Calculated properties

Q: What does r²SCAN give for Ga at the Σ5 (310)[001] symmetric tilt grain boundary in fcc Ag (substituting for Ag 1.3 Å from the boundary plane, one solute atom per 1.07 nm²) (remark: this method missed its lab check)?
A: The segregation energy relative to a substitutional site in bulk Ag (negative = favorable segregation) is -0.27 eV.